Crystal & System & Functional & Remark & net number of Ru atoms deposited per unit area per cycle at 100 °C [atoms/nm²] & net number of Ru atoms deposited per unit area per cycle at 200 °C [atoms/nm²] & net number of Ru atoms deposited per unit area per cycle at 300 °C [atoms/nm²] & net number of Ru atoms deposited per unit area per cycle at 400 °C [atoms/nm²] \\
\hline
thermal ALD of Ru on Ru(0001) from Ru(cymene)(chd), then NH3 & doses: 10 Pa for 2 s then 100 Pa for 10 s, with 5 s purges, chd: 1,3-cyclohexadiene, cymene: p-cymene & a mean-field microkinetic model on RPBE//rev-vdW-DF2 (worse than guessing on published processes) & this model missed its lab check; the model has no sink for the precursor's carbon, so any that stays limits growth; no growth of Ru; that may be false, as this functional puts deposition too far uphill & 0.00 & 0.00 & 0.00 & 0.00 \\